Computed values

formula & symmetry & system & functional & remark & result \\
\hline
monoclinic Ga1 Nb5 Sn2 & C2/c, no. 15 & neutral Sn on the Ga site (SnGa), supercell of 32 atoms & r2SCAN & - & electronic density of states near the Fermi level (within about 0.4 eV) 0.569 states/eV per atom \\
BePbSb2 & I-42d & - & HSE06 & doubtful: it includes the strain energy of another functional's geometry & enthalpy of formation 0.06 eV per atom \\